First-principles data

HSE06 run on YOI (#129) finished: calculated direct gap Eg^dir = 4.71 eV